Relaxed structures from a DFT study of these cases:
- C on Ga's site with added H near the interface of Si3N4 on the polar faces of GaN
- C on Ga's site near the interface of Si3N4 on the polar faces of GaN

They can include metastable forms and reference structures, such as a clean host or a free molecule. Learned potentials proposed many of the starting structures, and made any amorphous part.

A periodic cell (CGa74H21N146Si50, net moment 1 μB), relaxed in r2SCAN:
292
Lattice="11.4786 0 0 -0.4415 11.4701 0 -0.2932 -0.2245 23.9293" pbc="T T T"
H 7.189 10.3 0.016
N 10.158 1.233 0.437
N 0.033 6.623 0.541
N 9.182 4.402 0.688
N 1.687 0.436 0.832
N 6.989 1.966 0.802
N 3.837 2.712 0.843
N 0.761 3.564 0.837
N 6.129 4.977 0.769
N 2.17 8.852 0.814
N 10.534 9.632 0.76
N 4.3 11.09 0.784
N 3.057 5.771 0.869
N 8.293 7.349 0.917
N 5.258 8.074 0.891
N 7.403 10.401 0.999
Ga 8.735 2.498 1.248
Ga 10.127 7.831 1.317
Ga 9.22 10.972 1.281
Ga 6.523 0.275 1.449
Ga 0.4 1.677 1.351
Ga 5.688 3.171 1.412
Ga 10.948 4.87 1.417
Ga 4.751 6.258 1.416
Ga 1.783 7.027 1.355
Ga 0.843 10.181 1.352
Ga 3.372 0.9 1.453
Ga 2.581 4.081 1.467
Ga 7.842 5.555 1.459
Ga 3.914 9.337 1.488
Ga 6.992 8.612 1.55
N 0.355 1.741 3.331
N 8.793 2.505 3.269
N 10.964 4.829 3.339
N 1.692 7.088 3.343
N 10.099 7.836 3.279
N 0.821 10.123 3.326
N 9.21 10.942 3.261
N 6.529 0.197 3.402
N 3.473 0.946 3.406
N 5.651 3.259 3.376
N 2.568 4 3.412
N 7.872 5.545 3.381
N 4.814 6.316 3.389
N 3.907 9.364 3.409
N 6.997 8.611 3.456
Ga 10.526 9.645 3.894
Ga 1.679 0.447 3.971
Ga 10.089 1.234 3.973
Ga 7.011 1.995 3.962
Ga 3.898 2.731 4.034
Ga 0.8 3.509 3.998
Ga 9.209 4.264 3.984
Ga 6.1 5.028 4.026
Ga 3.022 5.806 3.981
Ga -0.054 6.602 3.996
Ga 8.346 7.333 4
Ga 2.117 8.862 4.004
Ga 7.454 10.427 3.99
Ga 5.223 8.084 4.058
Ga 4.343 11.156 4.059
N 10.522 9.645 5.828
N 10.095 1.214 5.943
N 7.01 1.984 5.934
N 9.214 4.269 5.939
N 3.017 5.809 5.947
N -0.071 6.59 5.948
N 8.339 7.347 5.947
N 7.461 10.411 5.948
N 1.681 0.452 5.951
N 3.898 2.737 5.988
N 0.803 3.516 5.957
N 6.116 5.033 5.971
N 5.216 8.102 5.995
N 2.117 8.881 5.958
N 4.347 11.159 6.006
Ga 10.104 7.907 6.526
Ga 9.24 10.886 6.546
Ga 6.572 0.202 6.603
Ga 3.438 0.954 6.626
Ga 0.378 1.734 6.616
Ga 8.769 2.479 6.587
Ga 5.675 3.239 6.598
Ga 2.575 4.026 6.601
Ga 10.976 4.803 6.59
Ga 7.89 5.557 6.567
Ga 4.78 6.302 6.602
Ga 1.707 7.091 6.587
Ga 6.996 8.627 6.571
Ga 3.875 9.375 6.617
Ga 0.765 10.141 6.556
N 8.802 2.433 8.54
N 5.677 3.228 8.549
N 10.984 4.87 8.541
N 7.927 5.608 8.505
N 4.786 6.296 8.546
N 1.709 7.104 8.527
N 10.176 8.223 8.496
N 6.98 8.631 8.513
N 9.469 10.66 8.535
N 6.615 0.159 8.566
N 3.399 0.914 8.582
N 0.391 1.743 8.586
N 2.576 4.024 8.556
N 3.808 9.367 8.558
N 0.455 10.052 8.555
C 10.525 9.641 8.804
Ga 9.221 4.288 9.129
Ga -0.065 6.709 9.15
Ga 8.37 7.435 9.131
Ga 5.201 8.097 9.148
Ga 10.146 1.134 9.212
Ga 7.014 1.964 9.195
Ga 3.882 2.733 9.217
Ga 0.826 3.547 9.243
Ga 6.144 5.034 9.157
Ga 3.008 5.81 9.206
Ga 2.021 8.872 9.249
Ga 7.536 10.349 9.214
Ga 4.331 11.13 9.183
Ga 1.617 0.395 9.301
N 9.203 4.346 11.044
N 8.384 7.414 11.032
N 10.069 1.24 11.129
N 6.154 5.006 11.1
N 2.999 5.826 11.147
N -0.078 6.692 11.055
N 5.25 8.066 11.077
N 4.299 11.104 11.111
N 7.001 1.97 11.155
N 3.901 2.773 11.164
N 0.824 3.555 11.226
N 2.122 8.874 11.19
N 7.471 10.408 11.163
N 1.725 0.439 11.256
Ga 10.959 4.908 11.641
Ga 6.502 0.158 11.719
Ga 8.787 2.564 11.694
Ga 7.893 5.648 11.704
Ga 4.801 6.265 11.705
Ga 7.015 8.602 11.712
N 10.581 9.822 11.7
Ga 3.496 0.973 11.847
Ga 0.357 1.723 11.842
Ga 5.677 3.232 11.767
Ga 1.665 7.084 11.826
Ga 10.118 8.011 11.779
Ga 3.922 9.296 11.751
Ga 2.602 4.068 11.922
Ga 9.179 11 11.942
Ga 0.9 10.136 12.098
H 3.756 1.121 13.43
H 0.23 1.548 13.381
N 8.952 2.936 13.549
N 6.111 0.001 13.55
N 10.806 5.18 13.577
N 8.07 5.749 13.624
N 5.01 6.098 13.599
N 6.991 8.262 13.594
N 1.403 7.134 13.749
N 9.988 7.754 13.67
N 4.068 8.671 13.745
N 2.949 4.27 13.799
N 5.578 3.137 13.854
N 9.012 0.014 13.977
H -0.008 4.502 13.979
N 1.633 9.828 14.01
H 6.549 3.386 14.079
Si 9.155 4.559 14.071
H 4.269 9.61 14.126
Si 8.4 7.387 14.163
Si 5.499 7.603 14.195
Si -0.214 6.814 14.281
Si 4.557 4.644 14.353
H 0.453 2.647 14.465
Si 2.396 8.333 14.5
H 9.317 10.971 14.497
Si 5.593 1.33 14.577
Si 6.955 11.184 14.639
Si 8.828 1.714 14.729
N 0.556 3.389 15.162
N 7.239 1.386 15.298
Si 2.178 3.897 15.27
Si 0.908 10.589 15.278
N 1.517 0.801 15.518
N 9.212 4.324 15.741
N 10.678 10.63 15.692
N 3.374 2.728 15.848
N 4.653 0.447 15.907
N 10.094 1.832 15.925
N 5.693 7.64 15.908
N 8.461 7.832 15.872
N 6.586 10.165 15.934
N -0.379 6.769 16.032
N 4.713 4.822 16.086
Si 10.617 3.454 16.179
N 2.808 8.025 16.188
Si -0.107 0.794 16.289
Si 3.02 1.167 16.283
H 9.04 5.112 16.351
N 1.958 5.242 16.406
Si 7.038 8.576 16.448
Si 9.808 7.569 16.903
Si 4.38 7.916 16.911
N 1.295 10.026 16.925
Si 5.268 10.854 16.923
Si 4.543 3.33 16.982
H 6.422 2.045 17.065
Si 3.455 5.383 17.205
Si 0.507 5.738 17.165
Si -0.361 10.187 17.312
N 4.252 9.565 17.543
N 11.074 4.197 17.623
Si 2.516 9.155 17.616
N 5.699 2.349 17.725
H 6.813 6.034 17.845
N 2.598 1.342 17.934
N 10.305 8.901 17.949
N -0.146 0.307 18.015
N 9.401 6.422 18.1
N 4.076 6.683 18.111
N 6.857 0.109 18.179
N 3.504 3.991 18.202
N 7.085 8.756 18.161
H 2.044 0.604 18.34
H 8.749 2.127 18.644
N 0.612 6.732 18.603
Si 7.93 5.98 18.802
Si 2.674 2.722 18.938
Si 7.373 10.348 18.887
N 9.639 2.193 19.133
Si 10.062 3.873 19.059
Si 5.92 1.263 19.155
N 8.356 4.414 19.344
Si 10.361 0.673 19.424
Si 10.57 6.499 19.381
N 2.115 8.835 19.351
N 8.98 10.658 19.514
Si 6.503 8.114 19.726
Si 10.113 9.283 19.651
Si 4.281 6.264 19.833
N 4.98 -0.074 19.96
N 1.298 3.016 19.966
Si 1.611 7.255 19.953
N 3.807 2.295 20.133
N 10.928 4.964 20.086
N 5.432 4.891 20.178
N 2.571 5.846 20.282
N 7.501 6.851 20.256
N 9.905 7.759 20.329
N 4.897 7.912 20.284
N 6.64 9.744 20.325
N 6.4 2.462 20.377
Si 7.116 4.026 20.442
N 2.145 0.308 20.516
Si 1.127 4.641 20.615
N -0.025 9.878 20.607
Si 1.721 10.052 20.592
Si 3.777 0.733 20.8
Si 4.896 3.357 20.762
Si 4.783 9.726 20.81
N 10.99 0.928 21.141
Si 1.132 1.588 21.056
H -0.385 10.693 21.12
Si 8.696 7.364 21.475
H 0.17 8.224 21.53
N 0.71 7.36 21.573
N 3.14 9.866 21.688
Si 7.264 10.087 21.921
N 8.364 0.28 22.147
N 7.364 4.292 22.181
N 0.779 4.822 22.326
N 8.209 8.739 22.328
N 4.518 3.63 22.421
N 9.547 6.019 22.369
N 5.533 10.14 22.413
H 7.561 0.821 22.49
N 4.079 0.933 22.479
Si 9.804 1.256 22.494
N 1.676 2.294 22.54
N 10.121 3.03 22.521
H 5.498 6.116 22.571
Si -0.16 6.228 22.648
Si 8.97 4.39 22.839
Si 5.787 4.716 22.946
Si 3.428 2.4 23.049
Si 0.382 3.346 23.043
Si 4.052 10.821 22.962
H 1.946 8.617 23.722
H 10.164 9.388 23.668
H 7.934 7.275 23.835
H 5.001 7.901 23.801

A periodic cell (CGa74H21N146Si50, charge +2, net moment 1 μB), relaxed in r2SCAN:
292
Lattice="11.4786 0 0 -0.4415 11.4701 0 -0.2932 -0.2245 23.9293" pbc="T T T"
H 7.222 10.278 0.026
N 10.158 1.234 0.441
N 0.034 6.628 0.55
N 9.185 4.408 0.692
N 1.684 0.428 0.849
N 6.99 1.967 0.81
N 3.838 2.709 0.847
N 0.761 3.565 0.842
N 6.133 4.98 0.774
N 2.167 8.851 0.839
N 10.536 9.632 0.785
N 4.297 11.088 0.784
N 3.056 5.771 0.89
N 8.304 7.352 0.932
N 5.264 8.075 0.905
N 7.409 10.396 1.012
Ga 8.739 2.502 1.236
Ga 10.135 7.833 1.339
Ga 9.224 10.972 1.293
Ga 6.521 0.27 1.435
Ga 0.402 1.677 1.35
Ga 5.687 3.173 1.409
Ga 10.952 4.875 1.421
Ga 4.755 6.257 1.416
Ga 1.781 7.025 1.369
Ga 0.84 10.177 1.377
Ga 3.37 0.898 1.455
Ga 2.581 4.076 1.467
Ga 7.847 5.559 1.467
Ga 3.915 9.335 1.494
Ga 7 8.605 1.562
N 0.358 1.732 3.342
N 8.79 2.508 3.266
N 10.109 7.84 3.315
N 9.21 10.938 3.286
N 6.521 0.195 3.396
N 3.461 0.936 3.419
N 5.65 3.256 3.379
N 2.57 3.989 3.417
N 10.971 4.829 3.352
N 7.88 5.554 3.398
N 4.82 6.308 3.395
N 1.693 7.08 3.37
N 3.906 9.354 3.423
N 0.812 10.112 3.365
N 7.007 8.599 3.475
Ga 7.01 1.992 3.947
Ga 10.519 9.646 3.935
Ga 1.672 0.433 3.988
Ga 10.085 1.242 3.962
Ga 3.899 2.72 4.029
Ga 0.804 3.499 3.992
Ga 9.211 4.263 3.977
Ga 6.108 5.022 4.021
Ga 3.03 5.791 3.971
Ga -0.052 6.598 4.019
Ga 8.365 7.335 4.029
Ga 2.118 8.853 4.02
Ga 7.441 10.425 3.976
Ga 4.337 11.15 4.049
Ga 5.23 8.073 4.053
N 10.084 1.236 5.934
N 7.004 1.978 5.933
N 9.218 4.272 5.939
N 3.036 5.776 5.947
N 10.5 9.66 5.911
N 7.426 10.412 5.935
N 1.662 0.407 6.002
N 3.898 2.711 5.992
N 0.81 3.49 5.961
N 6.134 5.022 5.974
N -0.064 6.584 5.994
N 8.385 7.36 6.007
N 5.232 8.082 5.999
N 2.115 8.86 5.994
N 4.331 11.145 6.003
Ga 9.187 10.926 6.525
Ga 6.543 0.205 6.584
Ga 3.426 0.933 6.622
Ga 0.365 1.713 6.613
Ga 8.755 2.493 6.574
Ga 5.671 3.231 6.587
Ga 2.58 3.997 6.593
Ga 10.983 4.772 6.577
Ga 7.902 5.557 6.563
Ga 4.796 6.281 6.589
Ga 1.736 7.051 6.58
Ga 10.152 7.919 6.61
Ga 7.008 8.628 6.561
Ga 3.895 9.357 6.594
Ga 0.756 10.095 6.611
N 8.749 2.509 8.545
N 5.659 3.224 8.549
N 11.008 4.768 8.537
N 7.938 5.616 8.508
N 4.818 6.263 8.542
N 1.774 7.023 8.527
N 7.022 8.631 8.52
N 3.895 9.331 8.542
N 9.015 11.076 8.452
N 6.508 0.192 8.565
N 3.367 0.883 8.591
N 0.37 1.679 8.606
N 2.581 3.97 8.56
N 10.337 8.132 8.658
N 0.591 9.918 8.684
Ga 9.221 4.31 9.128
Ga 8.387 7.418 9.132
Ga 5.255 8.05 9.131
Ga 10.077 1.246 9.208
Ga 6.983 1.973 9.183
Ga 3.883 2.692 9.215
Ga 6.163 5.009 9.154
Ga 3.064 5.732 9.199
Ga 0.045 6.52 9.155
Ga 2.205 8.749 9.235
Ga 7.393 10.393 9.194
Ga 4.288 11.113 9.18
Ga 1.617 0.354 9.308
Ga 0.849 3.469 9.251
C -0.45 9.203 9.376
N 10.866 9.36 10.693
N 9.219 4.34 11.05
N 8.363 7.365 11.021
N 6.169 4.957 11.107
N 3.045 5.743 11.14
N 0.002 6.526 11.052
N 5.282 8.016 11.062
N 4.25 11.058 11.118
N 10.056 1.232 11.157
N 6.996 1.943 11.158
N 3.899 2.703 11.169
N 2.232 8.745 11.166
N 7.395 10.386 11.168
N 1.682 0.36 11.261
N 0.843 3.456 11.253
Ga 10.135 7.803 11.628
Ga 6.398 0.171 11.732
Ga 8.745 2.614 11.71
Ga 10.991 4.798 11.683
Ga 7.884 5.616 11.72
Ga 4.825 6.223 11.708
Ga 7.013 8.558 11.708
Ga 5.659 3.2 11.78
Ga 1.723 6.976 11.83
Ga 3.986 9.239 11.77
Ga 3.46 0.929 11.881
Ga 0.358 1.664 11.895
Ga 2.624 4.006 11.937
Ga 1.041 10.028 11.937
Ga 8.807 11.262 12.017
H 3.634 1.067 13.447
H 0.189 1.456 13.419
N 10.037 7.883 13.534
N 6.103 0.053 13.569
N 8.931 2.979 13.557
N 10.804 5.215 13.591
N 8.119 5.82 13.622
N 5.039 6.103 13.599
N 6.995 8.303 13.583
N 1.427 7.114 13.727
N 4.079 8.685 13.74
N 2.961 4.281 13.796
N 5.577 3.137 13.865
N 1.547 9.796 13.912
N 9.008 0.027 13.97
H -0.006 4.565 14.045
H 6.552 3.39 14.075
Si 9.162 4.605 14.094
Si 8.435 7.472 14.121
H 4.278 9.618 14.137
Si -0.202 6.866 14.241
Si 5.517 7.61 14.203
Si 4.562 4.659 14.365
H 0.455 2.66 14.459
Si 2.397 8.329 14.476
H 9.337 11.002 14.505
Si 5.6 1.369 14.628
Si 6.937 11.207 14.661
Si 8.82 1.782 14.764
N 0.557 3.41 15.143
Si 0.887 10.6 15.217
N 7.255 1.404 15.322
Si 2.184 3.912 15.269
N 1.528 0.805 15.487
N 10.661 10.658 15.647
N 3.378 2.739 15.841
N 9.205 4.329 15.752
N 8.498 7.903 15.823
N 4.657 0.465 15.913
N 10.11 1.852 15.911
N 5.712 7.655 15.906
N 6.584 10.182 15.934
N -0.386 6.811 15.986
N 4.712 4.837 16.088
Si 10.629 3.473 16.182
N 2.819 8.044 16.152
Si -0.091 0.811 16.278
Si 3.018 1.18 16.283
H 9.028 5.101 16.384
N 1.957 5.268 16.383
Si 7.055 8.597 16.443
Si 9.811 7.597 16.89
Si 4.386 7.93 16.903
N 1.282 10.011 16.85
Si 5.267 10.869 16.944
Si 4.539 3.347 16.991
H 6.44 2.085 17.094
Si 0.506 5.769 17.142
Si 3.446 5.401 17.204
Si -0.366 10.198 17.276
N 4.243 9.579 17.525
N 11.087 4.227 17.611
Si 2.505 9.169 17.592
N 5.694 2.37 17.732
H 6.814 6.044 17.834
N 2.579 1.36 17.923
N 10.302 8.924 17.929
N -0.137 0.314 17.987
N 9.398 6.438 18.07
N 4.066 6.704 18.098
N 6.851 0.125 18.178
N 3.487 4.006 18.193
N 7.097 8.771 18.15
H 2.044 0.617 18.347
N 0.606 6.763 18.572
H 8.732 2.15 18.697
Si 7.93 5.992 18.792
Si 2.671 2.734 18.942
Si 7.377 10.367 18.885
N 9.662 2.212 19.105
Si 10.07 3.893 19.056
Si 5.908 1.28 19.166
N 8.363 4.429 19.337
N 2.103 8.86 19.323
Si 10.371 0.688 19.413
Si 10.569 6.519 19.362
N 8.985 10.679 19.494
Si 10.114 9.302 19.639
Si 6.508 8.126 19.721
Si 4.28 6.28 19.828
Si 1.605 7.276 19.936
N 4.979 -0.069 19.954
N 1.303 3.032 19.971
N 3.828 2.296 20.111
N 10.938 4.989 20.072
N 5.428 4.903 20.17
N 7.504 6.861 20.245
N 2.565 5.867 20.265
N 9.899 7.775 20.307
N 4.898 7.926 20.268
N 6.646 9.755 20.318
N 6.41 2.476 20.378
Si 7.12 4.044 20.441
N 2.144 0.325 20.505
Si 1.132 4.66 20.616
N -0.026 9.893 20.592
Si 1.718 10.069 20.58
Si 3.778 0.739 20.799
Si 4.901 3.368 20.762
Si 4.782 9.734 20.806
N 10.991 0.94 21.131
Si 1.132 1.601 21.059
H -0.388 10.702 21.115
Si 8.7 7.377 21.47
H 0.162 8.236 21.518
N 0.704 7.373 21.557
N 3.137 9.875 21.674
Si 7.263 10.096 21.92
N 8.364 0.289 22.141
N 7.365 4.309 22.181
N 0.78 4.833 22.326
N 8.212 8.749 22.324
N 4.517 3.636 22.421
N 9.552 6.032 22.366
N 5.531 10.144 22.408
H 7.557 0.839 22.459
N 4.078 0.937 22.477
Si 9.803 1.263 22.49
N 1.676 2.3 22.545
N 10.122 3.038 22.523
H 5.492 6.124 22.577
Si -0.159 6.241 22.646
Si 8.972 4.403 22.839
Si 5.788 4.725 22.949
Si 0.382 3.355 23.045
Si 4.048 10.823 22.958
Si 3.429 2.403 23.051
H 1.933 8.62 23.745
H 10.173 9.386 23.692
H 7.955 7.277 23.849
H 5.01 7.906 23.814

A periodic cell (CGa74H21N146Si50, net moment 1 μB), relaxed in r2SCAN:
292
Lattice="11.4786 0 0 -0.4415 11.4701 0 -0.2932 -0.2245 23.9293" pbc="T T T"
H 7.216 10.277 0.022
N 10.16 1.23 0.443
N 0.032 6.623 0.544
N 9.182 4.401 0.691
N 1.687 0.431 0.84
N 6.993 1.958 0.81
N 3.839 2.709 0.845
N 0.762 3.562 0.841
N 6.132 4.974 0.772
N 2.169 8.848 0.826
N 10.536 9.628 0.772
N 4.302 11.086 0.785
N 3.056 5.77 0.878
N 8.296 7.348 0.926
N 5.263 8.072 0.904
N 7.41 10.392 1.007
Ga 8.74 2.492 1.252
Ga 10.13 7.828 1.33
Ga 9.224 10.967 1.294
Ga 0.401 1.673 1.359
Ga 5.691 3.165 1.413
Ga 10.95 4.87 1.421
Ga 4.753 6.254 1.42
Ga 1.781 7.023 1.367
Ga 0.844 10.177 1.366
Ga 6.528 0.264 1.451
Ga 3.373 0.896 1.457
Ga 2.583 4.076 1.47
Ga 7.845 5.553 1.467
Ga 3.914 9.333 1.494
Ga 6.997 8.607 1.569
N 0.356 1.728 3.344
N 8.799 2.489 3.276
N 10.967 4.823 3.345
N 10.101 7.828 3.294
N 0.818 10.112 3.341
N 9.215 10.929 3.277
N 6.535 0.181 3.409
N 3.473 0.933 3.413
N 5.653 3.247 3.377
N 2.571 3.989 3.414
N 7.876 5.538 3.39
N 4.816 6.305 3.392
N 1.69 7.081 3.359
N 3.905 9.353 3.418
N 7.002 8.601 3.477
Ga 10.527 9.633 3.919
Ga 1.68 0.431 3.989
Ga 10.091 1.216 3.992
Ga 7.013 1.982 3.963
Ga 3.901 2.719 4.035
Ga 0.802 3.499 3.998
Ga 9.211 4.251 3.985
Ga 6.102 5.016 4.027
Ga 3.023 5.795 3.982
Ga -0.057 6.595 4.017
Ga 8.355 7.323 4.022
Ga 2.114 8.856 4.023
Ga 7.464 10.418 4.012
Ga 5.223 8.073 4.063
Ga 4.346 11.145 4.063
N 7.011 1.966 5.935
N 9.216 4.247 5.937
N 3.02 5.791 5.948
N 10.523 9.624 5.856
N 1.679 0.42 5.975
N 10.097 1.181 5.969
N 3.899 2.718 5.989
N 0.806 3.5 5.954
N 6.117 5.015 5.971
N -0.077 6.582 5.974
N 8.352 7.333 5.974
N 5.214 8.086 5.999
N 2.108 8.873 5.982
N 7.477 10.398 5.975
N 4.352 11.141 6.009
Ga 6.574 0.187 6.61
Ga 3.442 0.935 6.63
Ga 0.383 1.72 6.615
Ga 8.769 2.459 6.588
Ga 5.676 3.22 6.601
Ga 2.578 4.008 6.601
Ga 10.975 4.781 6.59
Ga 7.892 5.532 6.567
Ga 4.783 6.284 6.603
Ga 1.713 7.072 6.59
Ga 10.11 7.905 6.588
Ga 6.994 8.61 6.574
Ga 3.875 9.361 6.623
Ga 0.746 10.117 6.613
Ga 9.258 10.852 6.609
N 8.794 2.418 8.539
N 10.984 4.827 8.537
N 7.92 5.566 8.502
N 4.792 6.272 8.546
N 1.72 7.078 8.527
N 6.973 8.61 8.512
N 6.608 0.144 8.57
N 3.409 0.895 8.584
N 0.398 1.728 8.577
N 5.677 3.203 8.552
N 2.582 4.002 8.556
N 10.173 8.169 8.569
N 3.814 9.35 8.562
N 0.479 10.032 8.623
N 9.458 10.652 8.609
Ga 9.22 4.26 9.136
Ga -0.049 6.651 9.133
Ga 8.346 7.391 9.111
Ga 5.197 8.075 9.146
C 10.532 9.612 9.138
Ga 10.147 1.142 9.198
Ga 7.014 1.943 9.207
Ga 3.885 2.71 9.22
Ga 0.833 3.522 9.243
Ga 6.141 5.004 9.161
Ga 3.017 5.784 9.204
Ga 2.034 8.847 9.25
Ga 7.519 10.331 9.213
Ga 4.335 11.112 9.196
Ga 1.628 0.385 9.285
N 10.525 9.6 10.637
N -0.049 6.61 11.034
N 8.33 7.35 11.006
N 10.093 1.216 11.112
N 9.204 4.304 11.053
N 6.144 4.971 11.105
N 3.009 5.8 11.142
N 5.236 8.048 11.072
N 4.308 11.084 11.124
N 1.708 0.415 11.231
N 7.008 1.945 11.164
N 3.896 2.737 11.166
N 0.835 3.525 11.225
N 2.116 8.848 11.188
N 7.482 10.384 11.158
Ga 10.962 4.855 11.648
Ga 10.1 7.914 11.587
Ga 6.522 0.138 11.747
Ga 8.795 2.517 11.724
Ga 7.88 5.603 11.707
Ga 4.804 6.247 11.704
Ga 7.002 8.586 11.691
Ga 9.319 10.878 11.731
Ga 5.67 3.198 11.773
Ga 1.677 7.052 11.817
Ga 3.917 9.282 11.759
Ga 3.486 0.938 11.86
Ga 0.362 1.707 11.853
Ga 2.609 4.044 11.922
Ga 0.845 10.119 11.992
H 3.664 1.089 13.433
H 0.251 1.572 13.389
N 10.013 7.865 13.52
N 6.099 0.033 13.572
N 8.945 2.957 13.567
N 10.798 5.22 13.571
N 8.104 5.801 13.616
N 5.02 6.103 13.597
N 6.981 8.288 13.572
N 1.413 7.134 13.73
N 4.067 8.681 13.741
N 2.95 4.28 13.793
N 5.566 3.142 13.854
N 8.981 0.064 14.038
H -0.007 4.568 14.006
N 1.594 9.819 13.982
H 6.54 3.385 14.075
Si 9.155 4.586 14.076
Si 8.421 7.458 14.102
H 4.272 9.62 14.122
Si -0.219 6.872 14.222
Si 5.504 7.612 14.189
H 0.44 2.678 14.445
Si 4.556 4.653 14.352
Si 2.39 8.344 14.487
H 9.307 10.998 14.476
Si 5.599 1.355 14.606
Si 6.952 11.219 14.662
Si 8.821 1.727 14.754
N 0.548 3.418 15.145
N 7.219 1.427 15.331
Si 2.173 3.911 15.262
Si 0.897 10.605 15.257
N 1.51 0.817 15.512
N 9.212 4.352 15.744
N 10.677 10.645 15.695
N 3.365 2.741 15.848
N 8.489 7.899 15.818
N 4.64 0.461 15.916
N 10.094 1.859 15.946
N 5.705 7.65 15.902
N 6.566 10.182 15.935
N -0.389 6.819 15.983
N 4.708 4.833 16.085
Si 10.617 3.478 16.174
N 2.813 8.039 16.174
Si -0.112 0.808 16.288
Si 3.01 1.18 16.285
H 9.053 5.144 16.352
N 1.954 5.266 16.388
Si 7.047 8.602 16.428
Si 9.808 7.609 16.88
Si 4.385 7.927 16.901
N 1.304 10.043 16.91
Si 5.258 10.865 16.926
Si 4.534 3.343 16.984
H 6.413 2.064 17.065
Si 0.5 5.775 17.132
Si 3.446 5.398 17.199
Si -0.349 10.206 17.309
N 4.253 9.571 17.544
N 11.077 4.232 17.61
Si 2.517 9.166 17.606
N 5.69 2.364 17.729
H 6.809 6.046 17.832
N 2.589 1.359 17.935
N 10.311 8.922 17.943
N -0.138 0.321 18.016
N 9.395 6.451 18.069
N 4.072 6.696 18.101
N 7.1 8.766 18.147
N 6.854 0.121 18.178
N 3.491 4.007 18.199
H 2.037 0.62 18.343
H 8.762 2.145 18.633
N 0.607 6.759 18.576
Si 7.93 5.996 18.784
Si 2.667 2.737 18.94
Si 7.376 10.361 18.878
Si 10.068 3.894 19.048
N 9.649 2.213 19.128
Si 5.921 1.276 19.152
N 8.358 4.433 19.332
N 2.112 8.849 19.343
Si 10.365 0.689 19.421
Si 10.566 6.521 19.355
N 8.98 10.675 19.509
Si 10.113 9.299 19.645
Si 6.506 8.125 19.712
Si 4.278 6.277 19.824
Si 1.604 7.269 19.939
N 4.979 -0.06 19.957
N 1.29 3.029 19.967
N 3.801 2.31 20.137
N 10.929 4.99 20.073
N 5.428 4.904 20.175
N 7.501 6.86 20.243
N 2.563 5.861 20.271
N 9.901 7.771 20.315
N 4.899 7.923 20.273
N 6.641 9.753 20.316
N 6.4 2.478 20.372
Si 7.116 4.044 20.433
N 2.144 0.318 20.516
Si 1.123 4.657 20.611
N -0.026 9.887 20.605
Si 1.72 10.063 20.588
Si 3.776 0.745 20.799
Si 4.896 3.369 20.761
Si 4.784 9.736 20.803
N 10.99 0.937 21.141
Si 1.131 1.599 21.056
H -0.385 10.702 21.12
Si 8.695 7.371 21.466
H 0.164 8.232 21.524
N 0.705 7.368 21.566
N 3.141 9.872 21.682
Si 7.263 10.093 21.915
N 8.364 0.285 22.149
N 7.365 4.303 22.177
N 0.774 4.828 22.323
N 8.207 8.744 22.322
N 4.521 3.635 22.424
N 9.546 6.027 22.367
N 5.534 10.145 22.407
H 7.562 0.825 22.495
N 4.08 0.936 22.479
Si 9.805 1.26 22.496
N 1.677 2.3 22.542
N 10.122 3.035 22.525
H 5.498 6.121 22.579
Si -0.163 6.236 22.645
Si 8.97 4.396 22.839
Si 5.79 4.72 22.949
Si 3.43 2.403 23.05
Si 0.383 3.351 23.045
Si 4.052 10.823 22.959
H 1.941 8.613 23.733
H 10.168 9.385 23.68
H 7.938 7.275 23.845
H 5.011 7.902 23.814
